We ran HSE06+BSE on C3H12AlN in R3m, No. 160 and found that its Eb (lowest direct exciton) is 2.029 eV, its lowest optically allowed excitonic transition energy is 4.787 eV and its BSE refractive index at 589 nm is 1.665.
When La2AgAuGa4 in Amm2, No. 38 is calculated with HSE, the average volume per atom is 21 Å^3/atom.
When MnFe4Pt3 in Pm, No. 6 (under biaxial strain of -2% in the (001) plane) is calculated with HSE, the calculated band gap is 0.0 eV.
When FePd7 in Fm-3m, No. 225 (under biaxial strain of +0.75% in the (110) plane) is calculated with LDA, the density of states within about 0.2 eV of the Fermi energy is 1.347 states/eV per atom, the spin polarization ratio near the Fermi energy is -27.13 %, the largest on-site spin moment is 3.288 μB, the spin-orbit-induced magnetic anisotropy energy (positive for an easy axis) is -0.002 meV per atom, the magnetocrystalline anisotropy energy per unit volume (positive values favor an easy axis) is -0.022 MJ/m³ and the atomic orbital magnetic moment (most magnetic element) is 0.073 μB.
When Ga3Al3Sb2PAs3 in Cm (-3% uniaxial strain along [100]) is calculated with vdW-DF3-opt2, the calculated band gap is 0.5 eV.
We ran HSE06+D3(BJ) on BaP2O4H4 in Ccce, No. 68 (uniaxially strained by +1% along [001], zero transverse strain) and found that its conduction-band effective mass is 0.71 m_e.
When MgAuSb in F-43m (-1% biaxial strain in the (001) plane) is calculated with PET-OMAD-S (machine-learned potential) (remark: without LO-TO splitting), the highest-frequency Γ mode without LO–TO splitting is 204 cm^-1.
We ran r²SCAN on Ni4AgPdSn8 in C2/m, No. 12 (under biaxial strain of -1% in the (001) plane) and found that its density of states within about 0.4 eV of the Fermi energy is 0.329 states/eV per atom, its E_strained − E_unstrained is 2.166 meV per atom and its average in-plane stress (σxx + σyy)/2 (tensile > 0) is -1.812 GPa.
We ran TASK on Ba2SbGeAs in P2_1/m, No. 11 (remark: doubtful: so small a gap may close between the k-points) and found that its calculated band gap is 0.1 eV.
When ScAlN2 in C2/m, No. 12 is calculated with r²SCAN, the average volume per atom is 10 Å^3/atom.
We ran rev-vdW-DF2 on CuH4WNTe4 in I-4, No. 82 and found that its formation energy from the elements is -0.1 eV per atom.
When Co3Ir2Si5 in C2/m, No. 12 (uniaxial strain ∥ [100]: -0.8%) is calculated with GGA-PBEsol, the density of states within about 0.2 eV of the Fermi energy is 0.517 states/eV per atom, the E_strained − E_unstrained is 0.433 meV per atom and the uniaxial stress (tension positive) is -1.324 GPa.